First-principles data

Compound & Functional & Hirshfeld charge on the Sc in the first product [e] & O-H distance (new bond in the second product) [Å] & O-H Mayer bond order (new bond in the second product) & Hirshfeld charge on the O in the second product [e] \\
\hline
the gas-phase abstraction Sc(MeCp)3 + OH → Sc(cyclo[C(CH2)CHCHCHCH])(MeCp)2 + H2O & ωB97X-D3(BJ) & 0.38 & 0.96 & 1.00 & -0.33 \\